Simulation summary

We ran HSE06-D3(BJ)//r2SCAN+rVV10 on the reaction O-Sb(NMe2)2* + H2S → O-Sb(NMe2)(SH)* + HNMe2 (co-reactant's ligand exchange; following O-H* + Sb(NMe2)3 → O-Sb(NMe2)2* + HNMe2; the grafted Sb is bonded to one O of the surface) on α-cristobalite SiO2(101) terminated by 4.9 non-geminal single silanol groups per nm² (A = 1.63 nm² per surface cell) (remark: r2SCAN+rVV10 missed its lab check on barriers) and found that its activation energy from the adsorbed state is 0.40 eV, its saddle-point energy relative to the separated reactants is -0.09 eV, its energy barrier of the reverse surface reaction, from adsorbed products is 0.76 eV and its E_a,overall incl. desorption (largest energy increase from any state to a later one) is 0.40 eV.
When the etch step (*Si)2(*SiH)Si• + COF2(g) → (*Si)2(*SiH)SiF + COF(g) (the dangling bond taking F from COF2) on Si(100)-(2×1):H with one H per dimer atom (simulation cell of 1.18 nm²) is calculated with HSE06-D3(BJ)//r2SCAN+rVV10 (remark: this method missed its lab check on barriers; semilocal DFT tends to lower or remove radicals' barriers), the activation energy from the adsorbed state is 1.36 eV, the relative TS energy (separated reactants = 0) is 1.14 eV, the backward activation energy E_a,b (adsorbed products as reference) is 1.70 eV and the effective activation energy E_a,eff (largest rise from any state to any subsequent state, desorption included) is 1.36 eV.
We ran ωB97M-V//r2SCAN+rVV10 with a CCSD(T) cluster correction on the etch step (*N)2(*NH)SiF + HF(g) + H2O(g) → (*N)(*NH)SiF2 + *NH + H2O(g) (HF breaking the Si-N back bond (to *N), with H2O as the proton's relay) on β-Si3N4 (0001) slab with 6.0 surface NH2 and 6.0 surface NH per square nanometer (surface area of 1.50 nm² per cell) (remark: r2SCAN+rVV10 missed its lab check on barriers; a barrierless path may exist; a higher saddle may lie on the way; the saddle covers only a later part of the step) and found that its activation energy from the adsorbed state is 1.33 eV and its transition-state energy vs. reactants at infinite separation is 0.15 eV.
When the etch step (*Ge)SiH(OH)2 + HCl(g) → *GeH + SiHCl(OH)2(g) (HCl breaking the last Si-Ge back bond) on Ge(111), with one H on each top Ge atom (1.25 nm² cell) is calculated with r2SCAN+rVV10 (remark: this method missed its lab check on barriers), the activation energy from the adsorbed state is 1.15 eV, the relative TS energy (separated reactants = 0) is 0.81 eV and the backward activation energy E_a,b (adsorbed products as reference) is 1.76 eV.